1. LaAlO3 in the amorphous state, reaction Al-O + H2O → Al-OH + H-O of one molecule with one Al-O bond, at one 1.78 Å bond picked as typical, with the attacked Al bonded to 4 O, and the leaving O to 2 Al and 1 La at angles of 114° and 122° to the bond: PBE0-D3(BJ) on r²SCAN+rVV10 geometries (remark: barely checked against measurements; a learned potential made the glass; probably about 0.2 eV too low, to judge by coupled cluster on molecules; the search is unsure in glasses with a metal) transition-state energy (relative to the free gas and the empty glass) 1.17 eV
2. H-free amorphous silicon oxycarbide with 9 at.% C (Si42C10O64 model), reaction Si-C + CH3OH → Si-OCH3 + H-C of one molecule with one Si-C bond, mean over 3 typical bonds: r²SCAN on r²SCAN+rVV10 geometries (remark: barely checked against measurements; the glass is a bond-switching model; probably about 0.2 eV too low, to judge by coupled cluster on molecules) transition-state energy (relative to the free gas and the empty glass) 3.14 eV
3. amorphous SiOCN (hydrogen content 11 at.%, cell composition Si40O40N18C10H14), reaction Si-C + HBr → Si-Br + H-C of one molecule with one Si-C bond, at one 1.86 Å bond picked as typical, with the attacked Si bonded to 2 O, 1 N and 1 C, and the leaving C to 2 H and 2 Si at angles of 109°, 110° and 112° to the bond: r²SCAN on r²SCAN+rVV10 geometries (remark: barely checked against measurements; the glass is a bond-switching model; probably about 0.2 eV too low, to judge by coupled cluster on molecules; the highest of 2 saddles; a higher saddle may lie on the way) transition-state energy (relative to the free gas and the empty glass) 1.78 eV, activation barrier (from the molecule's lowest state beside the bond) 2.06 eV
4. amorphous SiC:H with a hydrogen content of 42 at.% (simulation cell Si40C44H60), reaction Si-CH3 + CH3OH → Si-OCH3 + CH4 of one molecule with one Si-CH3 bond, at one 1.88 Å bond picked as typical, with the attacked Si bonded to 4 C, and the leaving C to 3 H and 1 Si at angles of 106°, 108° and 120° to the bond: rev-vdW-DF2 on r²SCAN+rVV10 geometries (remark: barely checked against measurements; the glass is a bond-switching model; probably about 0.2 eV too low, to judge by coupled cluster on molecules) transition-state energy (relative to the free gas and the empty glass) 2.31 eV, activation barrier (from the molecule's lowest state beside the bond) 1.78 eV